First-principles data

Compound, Case, Functional, Remark, "Adsorption-induced change in cell dipole moment, positive with the positive end outward [e Å]", ZPE correction to the adsorption energy [eV], "Harmonic-limit adsorption entropy at 250 °C, 1 bar [J/(mol K)]"
a-Al2O3 with a surface OH coverage of 7.2 per nm², "butyl(dimethylamino)dimethylsilane adsorbed, 2.22 nm² cell", r2SCAN+rVV10, one patch of a glass that a learned potential made; the slab has a lower form, 0.56, 0.14, -247
"amorphous SiO2 with 4.1 OH per nm², carrying the product of O-H* + Mo(NMe2)4 → O-Mo(NMe2)3* + HNMe2", "H2 adsorbed, 1.45 nm² cell", r2SCAN+rVV10, one patch of a glass that a learned potential made; the adsorbed molecule has a nearly broken bond; the slab has a lower form, -0.01, 0.19, -133
N-bound MoCl4 fragment from the reaction of MoCl5 with surface N-H (byproduct HCl) on amorphous Si3N4 having 4.3 NH2 and 4.3 NH per nm², "H2 adsorbed, 1.16 nm² cell", r2SCAN+rVV10, one patch of a glass that a learned potential made; the precursor's own reaction is doubtful; the slab has a lower form, 0.00, 0.03, -68